DFT results

Nb3Ta3Al2 (Pmm2) was studied in r2SCAN, where its calculated density equals 10.44 g/cm^3, its nearest-neighbor distance averaged over all atoms equals 2.625 Å, its a-axis lattice constant equals 5.105 Å, its unit-cell parameter b equals 5.262 Å, its lattice parameter c equals 5.184 Å and its avg. NN distance at the Ta site (14 neighbors) equals 3.005 Å. Within r2SCAN, SbAlPAs (P3m1) is found to have a calculated density of 3.835 g/cm^3, a nearest-neighbor distance averaged over all atoms of 2.504 Å, an a-axis lattice constant of 3.919 Å, a lattice parameter c of 24.87 Å and an avg. NN distance at the Sb site (4 neighbors) of 2.893 Å. Within HSE06@PBE, a two-dimensional structure of CdSe is found to have an ionization energy of 5.51 eV. SiO2 (I-4m2) was studied in MACE-MPA-0 (machine-learned potential), where its formation energy from the elements equals -2.95 eV per atom. As measured, SiO2 (phase not stated) has a formation enthalpy of -910.9 kJ/mol (298 K). Within GW (G0W0 from PBE), Si3Ge2Sn (P3m1) (biaxially strained by -0.5% in the (0001) plane) is found to have a calculated Eg (direct) of 0.692 eV. Within GLLB-SC, Mg4ZrSnO8 (P2/m) (biaxially strained by +4.5% in the (001) plane) is found to have a calculated Eg (direct) of 5.828 eV. Within PBE, MgZnO2 (Amm2) is found to have a calculated band-gap energy of 1.65 eV. As measured, Mg0.5Zn0.5O (alloy) has a band gap of 4.5 eV (film). NiCu4Al2 (R3m) (biaxially strained by +2.25% in the (0001) plane) was studied in PBE, where its a-axis lattice constant equals 2.743 Å, its lattice parameter c equals 42.29 Å, its calculated density equals 6.632 g/cm^3, its nearest-neighbor distance averaged over all atoms equals 2.540 Å, its shortest Ni nearest-neighbour distance equals 2.456 Å and its d_max from Ni to its first coordination shell equals 2.743 Å. TiNbN2 (C2/m) (uniaxial [100] strain of +1.6%) was studied in LDA, where its a-axis lattice constant equals 15.90 Å, its unit-cell parameter b equals 3.002 Å, its lattice parameter c equals 5.221 Å, its calculated density equals 7.155 g/cm^3, its nearest-neighbor distance averaged over all atoms equals 2.125 Å and its shortest Ti nearest-neighbour distance equals 2.096 Å. Within PBE, InGa2P2Sb (Imm2) is found to have a Debye temperature derived from elastic moduli of 302.0 K. Within PET-MAD-S 1.6 (machine-learned potential), BaSrZrSnO6 (F-43m) (biaxially strained by +2% in the (001) plane) is found to have a volume of 14.6 A^3/atom. Ti2SiGe3 (C2221) was studied in PBE, where its calculated band-gap energy equals 0.00 eV. EuGe2-type CaSi2 was studied in LAK, where its density of states within about 0.2 eV of the Fermi energy equals 0.120 states/eV per atom and its energy per atom referenced to the R-3m structure equals 33.31 meV per atom. Within r2SCAN, RuGe2 (Cmce) (biaxially strained by -2% in the (001) plane) is found to have an a-axis lattice constant of 11.59 Å, a unit-cell parameter b of 5.610 Å, a lattice parameter c of 5.914 Å, a calculated density of 8.513 g/cm^3, a nearest-neighbor distance averaged over all atoms of 2.519 Å and a shortest Ge nearest-neighbour distance of 2.468 Å. Within MACE-MPA-0 (machine-learned potential), Sr2ZrRuO6 (C2/m) is found to have a volume of 13.5 A^3/atom. Cs3KAg2Bi2 (Pm) was studied in RPBE, where its electron effective mass equals 0.20 m_e. BaLa2ZrO6 (P21/c) (-3% uniaxial strain along [010]) was studied in PET-OMat-S (machine-learned potential), where its volume equals 17.5 A^3/atom. Within r2SCAN+rVV10, Ti2Sn2S7Se (P3m1) (remark: doubtful: so small a gap may close between the k-points) is found to have a calculated band-gap energy of 0.03 eV. Within PW91, Ti2Pt2SSe7 (P3m1) (+3.6% shear deformation between [1-100] and [11-20]) is found to have a density of states within about 0.4 eV of the Fermi energy of 0.298 states/eV per atom. Within WC, CuInSe2 (P-4m2) is found to have a calculated band-gap energy of 0.00 eV. Experimentally, CuInSe2 (phase not stated) has a band gap of 1.04 eV (direct, p-type). Within PBEsol, ZrTaTi2Si4 (Cmmm) (+1% strain along [100], no Poisson relaxation) is found to have a density of states within about 0.2 eV of the Fermi energy of 0.580 states/eV per atom, an E_strain of 1.038 meV per atom and an applied uniaxial stress (σ > 0 for tension) of 2.376 GPa. Within PBEsol, Mg3Zn5O8 (Cm) (biaxially strained by -2.25% in the (100) plane) is found to have a hole effective mass (harmonic mean over directions) of 0.712 m_e, an E_strain of 8.293 meV per atom and an average in-plane stress (σxx + σyy)/2 (tensile > 0) of -4.922 GPa. Within r2SCAN, GeSi7 (Pm) (in the PbSi7 lattice) is found to have a nearest-neighbor distance averaged over all atoms of 2.417 Å and an avg. NN distance at the Ge site (4 neighbors) of 2.456 Å. Within r2SCAN, ThAu (Cmcm) (in the ThRh lattice) is found to have a bulk modulus K of 141 GPa.